Computed values

With r2SCAN+U shifted to the HSE06 gap, we obtain for Co3V2O8 [Cmc21] a refractive index at long wavelengths of 2.26, an electronic permittivity of 5.13, a refractive index at 589 nm of 2.38, a birefringence at long wavelengths of 0.021, a birefringence at 589 nm of 0.019 and a Abbe number of 14.
Calculations on La2Pt5Ge [Cm] with r2SCAN yield an electrons per atom (filled shells, La 5d) of 2.0, a band centre from the Fermi level (filled shells, La 5d) of -3.44 eV, an electrons per atom (filled shells, La 4f) of 0.2, a band centre from the Fermi level (filled shells, La 4f) of -2.74 eV, an electrons per atom (filled shells, Pt 5d) of 9.0 and a band centre from the Fermi level (filled shells, Pt 5d) of -3.47 eV.
Calculations on Pd2Cu [P63/mmc] with r2SCAN yield a unscreened plasma energy of free electrons of 4.33 eV, a least unscreened plasma energy over polarisations of 3.49 eV, a plasmonic quality −ε1/ε2 at 633 nm of 0.41, a sunlight absorbed by an opaque piece of 34 %, a daylight through a 10 nm film of 25 % and a width of hyperbolic range of 0.00 eV.
With HSE06, we obtain for C2H8AgClN2O4 [P21/c] a computed least direct gap of 5.23 eV and a computed band gap with spin-orbit coupling of 5.13 eV.
Calculations on Ba2Sr3Si7 [P-62m] with r2SCAN yield an elastic constant (C11) of 95.4 GPa, an elastic constant (C12) of 31.0 GPa, an elastic constant (C13) of 24.1 GPa, an elastic constant (C33) of 104 GPa and an elastic constant (C44) of 30.4 GPa.
With r2SCAN, we obtain for Sc2PtAs [Amm2] a permittivity at 633 nm (ε1) of 14 and a permittivity at 633 nm (ε2) of 16.
With r2SCAN, we obtain for BaPdAl2 [Cmcm] an interband ε2 (0.5 eV) of 50, an interband ε2 (0.75 eV) of 45, an interband ε2 (1 eV) of 31, an interband ε2 (1.25 eV) of 18, an interband ε2 (1.5 eV) of 12 and an interband ε2 (2 eV) of 8.9.
Calculations on Sr2AgGe [Fm-3m] with r2SCAN yield a wavelength (dip in reflectance) of 510 nm and a reflectance (dip in reflectance) of 46 %.
With r2SCAN, we obtain for Sr3ScZn4 [P4/mmm] a width of hyperbolic range of 0.00 eV and a mean interband ε2 from 800 to 2500 nm of 39.
Calculations on C20H24N8O6S6 [P-1] with r2SCAN+rVV10 shifted to the HSE06 gap yield a computed onset above band gap of 0.02 eV, an onset of direct absorption at 10 per μm of 2.95 eV, a direct absorption at 589 nm of 0.00 per μm and an efficiency of an ideal solar cell 0.5 μm thick by direct absorption of 13.2 %.
Calculations on La2ZnCoO6 [R-3] with r2SCAN+U yield a net moment of 0.00 μB/atom.
Calculations on K2CaZr(C2O4)4·8H2O [I-4] with r2SCAN+rVV10 yield a distance to the next valence band of 0.00 eV.
With r2SCAN, we obtain for Li2ZnF4 [C2/m] an energy of formation of -2.90 eV/atom.
With r2SCAN+U, we obtain for cubic perovskite rubidium trifluoromanganate an electron density of states mass of 0.48 m_e, an effective density of conduction states at 300 K of 8.4e+18 per cm³, a distance to the next conduction band of its spin of 1.29 eV, a hole mass of 12 m_e, a hole density of states mass of 36 m_e and an effective density of valence states at 300 K of 5.4e+21 per cm³.
With r2SCAN, we obtain for Ba3SnRuO7 [I4mm] a site moments (Ru) of 1.16 μB.
Calculations on C14 VBe2 [P63/mmc] with r2SCAN yield an interband ε2 (0.5 eV) of 65, an interband ε2 (0.75 eV) of 50, an interband ε2 (1 eV) of 40, an interband ε2 (1.25 eV) of 41, an interband ε2 (1.5 eV) of 36 and an interband ε2 (2 eV) of 25.